ScIrSi (Pnma) by r²SCAN+rVV10, from the optical spectrum → plasma energy of the free electrons 1.93 eV
Mg3Se2S (P-3m1, No. 164) by DFT (r2SCAN) → formation energy -1.52 eV/atom
Sr3B2S6 (C2/c) by DFT (r2SCAN) → formation energy -1.61 eV/atom
(30-31)-oriented molybdenum phosphide surface (P-6m2, No. 187) by DFT (r2SCAN) → surface energy 2.29 J/m2
(11-20)-oriented InSbTe2 surface (R3m, No. 160) by DFT (r2SCAN) → surface energy 0.22 J/m2
Ba2InSbTe5 (Pnma, No. 62) by r²SCAN+rVV10 → shear modulus 17 GPa, Young's modulus 43 GPa
La4MgMo2O12 (P-1), temperature: 300 by Boltzmann equation in the hybrid HSE06 (remark: without scattering by spins) → mean lattice thermal conductivity at 300 K by the Boltzmann equation in HSE06 1.76 W/(m K), lattice thermal conductivity in HSE06 at 300 K in the worst direction 1.43 W/(m K), ratio of the lattice thermal conductivity in HSE06 at 300 K in the best direction to that in the worst 1.43
(211)-oriented MgZrGa2 surface (P4/mmm, No. 123) by DFT (r2SCAN) → surface energy 1.32 J/m2
CaZn2O3 (Immm, No. 71) by hybrid DFT (HSE06) → volume 11.6 Å³/atom
(110)-oriented Y4ThN5 surface (I4/mmm, No. 139) by DFT (r2SCAN) → work function 1.58 eV
Zr4AlC3 (P6_3/mmc, No. 194) by DFT (r2SCAN) → spin polarisation of the current, negative for the minority spin 0.00 %, lowest plasma frequency of any direction 1.66 eV, highest plasma frequency of any direction 3.60 eV, resistivity times mean free path 28.5 10⁻¹⁶ Ω m², resistivity times mean free path, along the best axis 21.2 10⁻¹⁶ Ω m², resistivity times mean free path, along the worst axis 90.2 10⁻¹⁶ Ω m²
Sb3OTe3 (P6_3/m, No. 176) by r²SCAN+rVV10 → density 6.00 g/cm³, energy above competing phases 150 meV/atom, cohesive energy 2.94 eV/atom, states at Fermi level 0.22 per eV per atom
SrPd4As2 (Cmmm, No. 65) by DFT (r2SCAN) → formation energy -0.67 eV/atom
Mg30FeNbO32 (P4/mmm) by r²SCAN+U → free path beyond which half of the heat is carried at 300 K by the Boltzmann equation in r2SCAN+U 109.7 nm, share of the heat-carrying phonons' scattering that is by four-phonon collisions at 300 K by the Boltzmann equation in r2SCAN+U 3.2 %
(001)-oriented MgZr8 surface (I4/mmm, No. 139) by DFT (r2SCAN) → work function 3.51 eV
cesium pentafluorotellurate(IV) (Pnma, No. 62) by r²SCAN+rVV10 → volume 18.9 Å³/atom
Ca2Al3Ge (Cm, No. 8) by r²SCAN+rVV10 → density 2.96 g/cm³, energy above competing phases 78 meV/atom, cohesive energy 3.68 eV/atom, states at Fermi level 0.39 per eV per atom
Sn2Sb2Te5 (P-3m1, No. 164) by hybrid DFT (HSE06) → formation energy -0.19 eV/atom
LiAlTe2 (I-42d) by r²SCAN's bands fitted to HSE06's (with spin-orbit coupling) → band gap of the bands used, in HSE06 with spin-orbit coupling 2.84 eV
Cu2Mg(PO4)2 (P2_1/c, No. 14) by r²SCAN+U → Debye mean of the sound speeds 3.89 km/s, highest sound speed in any direction 7.96 km/s, lowest sound speed in any direction 3.03 km/s, acoustic impedance of a polycrystal 22.7 MRayl, least lattice thermal conductivity at 300 K by Cahill's model 1.18 W/(m K)
laitakarite (Bi4Se2S) by Meep, on r²SCAN+D4 → wire-grid extinction ratio at 248 nm 20.4 dB, wire-grid transmittance at 248 nm 52 %
Li2Sn2Se3 (C2/m, No. 12) by DFT (r2SCAN) → volume 24.8 Å³/atom
aluminum arsenite (R-3, No. 148) by r²SCAN+rVV10 → formation energy -2.34 eV/atom
Zn2SiS4 (I-42m) by DD-r²SCANH with spin-orbit coupling → calculated band gap 4.78 eV